First-principles data

At the r²SCAN+rVV10//rev-vdW-DF2 level, H2* dissociation to 2 H* on the Rh(111) surface covered with 2.5 EtCp per nm² (surface cell area 1.57 nm²) (remark: the same calculation in rev-vdW-DF2 missed its lab check on clean surfaces' barriers; an adsorbed state may be short-lived; it may split as it lands; the slab's lower magnetic state isn't used; the top lies below the separated reactants or products) shows an Ea from the adsorbed reactant of -0.17 eV.

At the r²SCAN+rVV10//rev-vdW-DF2 level, cyclo[CCH(O)CH2CHCHCH]_ads → cyclo[CCH(O)CHCHCHCH]_ads + H_ads at the ruthenium (10-11) surface (remark: the same calculation in rev-vdW-DF2 missed its lab check) shows an Ea from the adsorbed reactant of 0.36 eV.

According to rev-vdW-DF2, the surface reaction CH3C(O)2CHC(C)O_ads → CH3C(O)2CC(C)O_ads + H_ads on single-crystal Mo(110) (remark: this method missed its lab check) has an Ea from the adsorbed reactant of 1.34 eV.

At the rev-vdW-DF2 level, the reaction Ir(cyclo[CCH2CH2CHCHCH2CH2CH])(MeCp)* → Ir(MeCp)* + cyclo[CCH2CH2CHCHCH2CH2CH]* on Ir(111) (remark: this method missed its lab check; only an estimate, as no saddle converged) shows an Ea from the adsorbed reactant of 1.78 eV.

At the r²SCAN+rVV10//rev-vdW-DF2 level, the reaction cyclo[CH(SiCl2)CHCHCHCH]* → (Cp)* + SiCl2* on Ni/Si-terminated NiSi(010) (axes b < a < c) (remark: the same calculation in rev-vdW-DF2 missed its lab check) shows an Ea from the adsorbed reactant of 1.01 eV.